Calculated properties

* hydroxyl-covered β-Ga2O3(010) slab with 5.8 terminal and 5.8 bridging OH per nm² of surface, Ga atom (in C4H10GaO; bonded to O and C, and to 2 O of the surface) of the adsorbed product of the step O-GaEt2* + N2O → O-GaEt(OEt)* + N2 (earlier: GaEt3 binds at O-H and loses Et as C2H6), at a coverage of 0.73/nm²: r2SCAN+rVV10 (remark: the product may have lower forms) bond length d(Ga-O) 1.90 angstrom, bond length d(Ga-C) 1.95 angstrom, closest Ga–O contact distance to the surface 1.85 angstrom, maximum Ga–O bond distance to the substrate 1.96 angstrom, height h above the top non-H atom of the adsorbate-free slab -0.1 angstrom